Within DFT-r2SCAN, a Cl(Te) center (site 2 of 2) in La₈Ge₃AsTe₄ (R-3m, No. 166) (1 of 8 replaced) is found to have a substitution energy of -0.3 eV. Within GW (G0W0 from r2SCAN), Cs substituting for K in K2NaMnCl6 (I4/m) (1 in 6) is found to have a theoretical gap between filled and empty levels of 2.732 eV. Within DFT-r2SCAN, Au substituting for Pd in PdNiGe (P4/nmm) (12.5% Au) is found to have a lattice constant a of 3.643 Å, a lattice constant c of 6.182 Å, a mean distance from the doped site to its 13 nearest neighbours of 2.873 Å and a change in volume per atom of 1.362 %. Within PBEsol+DMFT, a (001) slab of SrMg₂Rh intermetallic (Cmcm, No. 63) (4.0 Å thin film) is found to have a theoretical band gap of 0.0 eV. Within DFT-r2SCAN, a neutral H interstitial in ZrIr7 (Fm-3m) (32-atom cell, Ir-rich) is found to have a formation energy of 0.8 eV. Within DFT-PBEsol, the cesium telluride Cs₂Te₃ (Immm, No. 71) (remark: without LO-TO splitting) is found to have a highest zone-center phonon frequency of 137 cm⁻¹. A V(Ru)⁰ center in YRuGa intermetallic (P-6m2, No. 187) (supercell of 36 atoms) was studied in DFT-r2SCAN, where its mean outward shift of the defect site's first shell of neighbours equals 0.049 Å and its largest shift of a host atom equals 0.053 Å. the sodium silver chloride Na₂AgCl₃ (Immm, No. 71) was studied in PBEsol+D3(BJ), where its mean electron effective mass equals 0.37 electron masses.